First-principles data

Calculations on KGdSeS [P2/m, monoclinic] with SevenNet-l3i5+D3(BJ) (machine-learned potential) (remark: without LO-TO splitting) yield a highest Γ-point phonon frequency of 236 cm⁻¹.
With PET-OMat-S (machine-learned potential), we obtain for V3Mo2Cr4 [P-3m1, trigonal] (remark: without LO-TO splitting) a highest Γ-point phonon frequency of 301 cm⁻¹.
With GGA-PBEsol, we obtain for Au7Ag2 [P-31m, trigonal] (remark: without LO-TO splitting) a highest Γ-point phonon frequency of 153 cm⁻¹.
Calculations on Hf2ZnAl [Pmmm] with GAM (remark: without LO-TO splitting) yield a highest Γ-point phonon frequency of 322 cm⁻¹.
With PET-OMat-S (machine-learned potential), we obtain for Ta3W4 [I4/mmm, tetragonal] (remark: without LO-TO splitting) a highest Γ-point phonon frequency of 197 cm⁻¹.
With GGA-PBEsol, we obtain for V6RuCo [Pm-3, cubic] (remark: without LO-TO splitting) a highest Γ-point phonon frequency of 366 cm⁻¹.
With GGA-PBEsol, we obtain for ScAg5 [C2/m] (remark: without LO-TO splitting) a highest Γ-point phonon frequency of 211 cm⁻¹.
With rigid-ion Morse (force field), we obtain for SrMg3Ge8O20 [Pm] (remark: without LO-TO splitting) a highest Γ-point phonon frequency of 940 cm⁻¹.
With GGA-PBEsol, we obtain for HfMoTa2Si4 [Pmmm] (remark: without LO-TO splitting) a highest Γ-point phonon frequency of 388 cm⁻¹.
With SevenNet-l3i5 (machine-learned potential), we obtain for Mg2WN3 [C2/c, monoclinic] (remark: without LO-TO splitting) a highest Γ-point phonon frequency of 683 cm⁻¹.
Calculations on Sc6UO12 [R-3] with PBEsol+U (remark: without LO-TO splitting) yield a highest Γ-point phonon frequency of 755 cm⁻¹.
Calculations on MgGa2Te4 [I422, tetragonal] with SevenNet-l3i5 (machine-learned potential) (remark: without LO-TO splitting) yield a highest Γ-point phonon frequency of 214 cm⁻¹.
With PET-MAD-S 1.6 (machine-learned potential), we obtain for Ta2WMo5 [I4/mmm, tetragonal] (remark: without LO-TO splitting) a highest Γ-point phonon frequency of 242 cm⁻¹.
With PET-OMat-S (machine-learned potential), we obtain for ZnMg4SeTe4 [Imm2] (remark: without LO-TO splitting) a highest Γ-point phonon frequency of 290 cm⁻¹.
Calculations on C2H8IN [C2/m, monoclinic] with r2SCAN+D3(BJ) (remark: without LO-TO splitting) yield a highest Γ-point phonon frequency of 3153 cm⁻¹.
With MACE-MPA-0 (machine-learned potential), we obtain for Sc4NiPt2Pd [R-3m, rhombohedral] (remark: without LO-TO splitting) a highest Γ-point phonon frequency of 219 cm⁻¹.
Calculations on TlIF6 [R-3m, rhombohedral] with PET-MAD-S 1.6 (machine-learned potential) (remark: without LO-TO splitting) yield a highest Γ-point phonon frequency of 582 cm⁻¹.
With PET-OMat-S (machine-learned potential), we obtain for HfZrNbN3 [P3m1, trigonal] (remark: without LO-TO splitting) a highest Γ-point phonon frequency of 520 cm⁻¹.
With SevenNet-l3i5 (machine-learned potential), we obtain for Cu2AuIn4 [C2/m, monoclinic] (remark: without LO-TO splitting) a highest Γ-point phonon frequency of 170 cm⁻¹.
Calculations on VPb [P2_13, cubic] with PET-OMat-S (machine-learned potential) (remark: without LO-TO splitting) yield a highest Γ-point phonon frequency of 196 cm⁻¹.
With GGA-PBEsol, we obtain for a 2D sheet of TiS2 (+1% biaxial strain in its plane) (remark: without LO-TO splitting) a highest Γ-point phonon frequency of 378 cm⁻¹.
Calculations on CrFeSi2 [Fm-3m, cubic] with PET-OMat-S (machine-learned potential) (remark: without LO-TO splitting) yield a highest Γ-point phonon frequency of 315 cm⁻¹.
Calculations on Co2NiPtAl4 [Pmm2, orthorhombic] with HSE (remark: doubtful; without LO-TO splitting) yield a highest Γ-point phonon frequency of 367 cm⁻¹.
Calculations on Rb3SbTe4 [I-43m] with GGA-PBEsol (remark: without LO-TO splitting) yield a highest Γ-point phonon frequency of 182 cm⁻¹.
Calculations on VRuCoPd [Pmmm, orthorhombic] with PET-OMat-S (machine-learned potential) (remark: without LO-TO splitting) yield a highest Γ-point phonon frequency of 236 cm⁻¹.
Calculations on TiSiC2 [P6_3mc, hexagonal] with MACE-MPA-0 (machine-learned potential) (remark: without LO-TO splitting) yield a highest Γ-point phonon frequency of 635 cm⁻¹.
Calculations on BaPd2Si2 [P4/nmm] with GGA-PBEsol (remark: without LO-TO splitting) yield a highest Γ-point phonon frequency of 279 cm⁻¹.
With SevenNet-l3i5+D3(BJ) (machine-learned potential), we obtain for ScSbSe3 [P2_1/m, monoclinic] (remark: without LO-TO splitting) a highest Γ-point phonon frequency of 255 cm⁻¹.
With PET-MAD-S 1.6 (machine-learned potential), we obtain for Cu4Ga2N [I41/amd] (remark: doubtful: it relaxed to a cell whose proportions differ from the given one's by over 8%; without LO-TO splitting) a highest Γ-point phonon frequency of 611 cm⁻¹.
Calculations on Au3Ag7 [C2/m, monoclinic] with EAM (force field) (remark: without LO-TO splitting) yield a highest Γ-point phonon frequency of 170 cm⁻¹.
Calculations on PdIr2Si2 [P-3m1, trigonal] with r²SCAN (remark: without LO-TO splitting) yield a highest Γ-point phonon frequency of 361 cm⁻¹.
Calculations on KZnSbBr2Cl4 [C2, monoclinic] with GGA-PBEsol (remark: without LO-TO splitting) yield a highest Γ-point phonon frequency of 234 cm⁻¹.